DFT results

Formula  Symmetry  System  Functional  Remark  Result
SiClI2 adsorbed on Si-terminated ZrSi2(021) (axes c < a < b)  -  -  rev-vdW-DF2  -  d_min(Si_ads-Si_surf) 2.30 Å; nearest surface Zr distance from adsorbate I 3.35 Å; d(Cl–Si) in the adsorbate 2.07 Å; max. Si-I bond length (adsorbate) 2.55 Å
Si(100) (2×1) reconstructed surface with every dimer atom capped by one H  -  reaction Ru(dmbd)(CO)3 → Ru(dmbd)(CO)2* + CO (Ru(dmbd)(CO)3 = tricarbonyl(2,3-dimethylbutadiene)ruthenium), 1.18 nm² slab cell, gas phase at 10 Pa  transition-state theory on r²SCAN+rVV10  not checked against measurements; with estimated vibrations  Arrhenius activation energy for desorption of the gaseous product at 250 °C 0.13 eV; base-10 logarithm of the Arrhenius A factor for release of the gaseous product from the surface, in s⁻¹, at 250 °C 12.3; lg(k_des/s⁻¹) for gaseous product desorption, T = 250 °C 11.1
cubic Y2O3  Ia-3  Al on Y's site next to interstitial H, in its lowest form at each charge  r²SCAN  not checked against measurements  relaxation volume in charge state +1 with the Fermi level at the valence band maximum -7.8 Å³; relaxation volume for q = +1, EF at the CBM -3.5 Å³; (dE_f/dε_∥)_min over orientations, (001) biaxial strain, tension positive, q = +1, EF = E_VBM 48 meV/%; maximum dE_f/dε over defect orientations for biaxial tensile strain in the (001) plane, q = +1, EF at the VBM 98 meV/%; dE_f/dε for uniaxial stress ∥ [110] (ε > 0 in tension, q = +1, EF = E_VBM, min. over orientations) -25 meV/%; maximum strain derivative of the defect formation energy over orientations, uniaxial tension along [110], charge state +1, Fermi level at the VBM 71 meV/%
reaction ZrCl4(g) + SiHCl3(g) → Zr(SiCl3)Cl3(g) + HCl(g)  -  -  ωB97M-V//ωB97X-D3(BJ)  -  ratio of the Eckart tunneling-corrected to the uncorrected rate constant for the highest TS at 100 °C 1.1; ratio of the Eckart tunneling-corrected to the uncorrected rate constant for the highest TS at 200 °C 1.1; ratio of the Eckart tunneling-corrected to the uncorrected rate constant for the highest TS at 300 °C 1; ratio of the Eckart tunneling-corrected to the uncorrected rate constant for the highest TS at 400 °C 1
shorted FeCAP made of (001)-oriented Pca21 Hf0.5Zr0.5O2 and W(110) electrodes  -  8 cation planes thick, ordered alloy, bcc W strained to fit the film, abrupt single-domain model, polarization counted from cubic fluorite, with 1/2 H added for each outermost cation at its top interface, at the bottom electrode  RPBE on r²SCAN+rVV10 geometries  the same calculation in r2SCAN+rVV10 missed its lab check; includes any change in the interface's bonding  change in electron Schottky barrier height on polarization reversal (P away from minus toward the electrode) -0.29 eV
an isolated pair of neutral Cu and Pb atoms  -  lowest electronic state found, relative to the separate atoms  scalar-relativistic ωB97M-V  not checked against measurements  pair potential V(r) at r = 0.8 Å 509.3 eV; pair potential V(r) at r = 0.9 Å 315.3 eV
F-terminated bixbyite In2O3(111) (3.4 F nm⁻²)  -  reaction In(NMe2)3* → In vacancy + In(NMe2)3(g) at a top In atom (originally bonded to 3 O and 3 F), cell area 1.78 nm²  rev-vdW-DF2//r²SCAN+rVV10  not checked against measurements; a state may be metastable  etch product desorption energy 4.00 eV
SiH3 adlayer on Si-terminated TaSi2(10-12)  -  A = 1.53 nm²  optB88-vdW//rev-vdW-DF2  not checked against measurements; at best metastable in rev-vdW-DF2  E_f per adsorbate at 6.5 nm⁻² (average, referenced to SiH4(g) and H2(g)) -0.58 eV